First-principles data

1. the gas-phase reaction TaH(OMe)4 → Ta(OMe)3 + MeOH: PBE0-D3(BJ) (remark: not checked against measurements; the saddle lies below the separated products) one-step enthalpic barrier at 298 K 229.5 kJ/mol, ΔS‡ (298 K, 1 bar), one step 8 J/(mol K)
2. adsorbate-free Rh (111) facet, surface Rh atom (bonded to 9 Rh, and to O of the adsorbate; 0.1 Å above the adsorbate-free surface's top heavy atom) beside intact adsorbed H2O, coverage 1.01 per nm²: r2SCAN ΔSCF on r2SCAN+rVV10 geometries Rh 3d5/2 core-level binding energy relative to E_F (calibrated against one experimental peak) 307.02 eV, E_B(Rh 3d5/2) − E_B(substrate Rh 3d5/2) -0.20 eV, Rh 3d5/2 BE shift from the substrate line (initial-state part only) -0.26 eV, core-hole screening contribution to the Rh 3d5/2 BE shift relative to the substrate signal 0.06 eV
3. a-Al2O3 with an OH site density of 7.2 sites/nm², Mo(CO)6 adsorbed on a full inhibitor layer of (dimethylamino)dimethyl(octyl)silane (bound by SiMe2(nOct)(NMe2) + H* → SiC10H23* + C2H7N; 2.7 per nm²), less one molecule per cell,, 1.11 nm² cell, gas at 10 Pa: transition-state theory on r2SCAN+rVV10 (remark: not checked against measurements; one patch of a glass that a learned potential made; the slab has a lower form; with estimated vibrations) log10 of the equilibrium fractional coverage of the molecular (non-dissociated) precursor state at 250 °C, ignoring its reactions -7.9
4. crystalline InGaZnO4 (R3m) containing 7.7×10²⁰ cm⁻³ of substitutional Al on 6.25% of the Zn positions, crystal with Ga and Zn in separate layers, periodic array of neutral dopants, at the undoped r2SCAN lattice, no spin-orbit coupling: TASK on r2SCAN geometries (remark: not checked against measurements) Fermi level referenced to the CBM in the charged, jellium-compensated undoped cell with as many conduction electrons 0.925 eV
5. the reaction MoHO2I* + H* → MoO2I* + H2* on Mo(110): harmonic transition-state theory on optB88-vdW//rev-vdW-DF2 (remark: the same calculation in rev-vdW-DF2 missed its lab check on barriers; a bond is so stretched that an adsorbate may be little more than its pieces; only an estimate, as no saddle converged) log10 of the reverse reaction rate per site in s⁻¹ at unit coverages and 300 °C 9.3
6. amorphous HfO2 with 6.7 F/nm², etch step *HfF4 + *O + HF(g) + H2O(g) → *HfF4-F + *O-H + H2O(g) (HF splitting its H-F bond over HfF4 and O, with H2O as the proton's relay), at a site where one Hf atom starts bonded to O at 1.96, O at 2.03, O at 2.03, F at 2.16, F at 2.18, F at 2.25, F at 2.43 Å, 1.19 nm² cell: r2SCAN+rVV10 (remark: one patch of a glass that a learned potential made; one site of one small amorphous model; the saddle covers only a later part of the step; the surface is metastable, as it has a lower form) Bader charge of the reacting Hf atom at the transition state 2.76 e, Bader charge of the reacting F atom at the transition state -0.74 e
7. low-density amorphous InGaZnO4 (5.24 g/cm³) with one O atom replaced by N, at an O site originally bonded to Zn at 2.00 Å, In at 2.04 Å, In at 2.05 Å: HSE06 (relaxed in HSE06) (remark: a learned potential made the glass; not checked against measurements, and a related check on crystals missed; one site in one model) energy of the oxygen vacancy filling reaction with half a molecule of N2 (defect charge 0 unfilled and -1 filled, Fermi level at the conduction band minimum, negative if favoured) 0.88 eV, energy of the oxygen vacancy filling reaction with half a molecule of N2 (defect charge +2 unfilled and -1 filled, Fermi level at the conduction band minimum, negative if favoured) 0.55 eV
8. In-Ga-Zn oxide (amorphous, 3:1:1 metal atomic ratio), In atom (neighbours O at 2.09, 2.10, 2.19, 2.22, 2.32 and 2.62 Å; nearest metal Zn at 2.98 Å; 3.04 Å from the defect) at interstitial H (charge +1; as a hydroxyl; nearest metals In at 2.6 Å, In at 2.6 Å, In at 3.0 Å, Ga at 3.2 Å and In at 3.8 Å): LAK ΔSCF on r2SCAN geometries (remark: not checked against measurements; a learned potential made the glass; without the cell's charged background, about 0.2 eV higher per unit of positive charge) In 3d core-level binding energy shift relative to the In average in the defect-free film 0.41 eV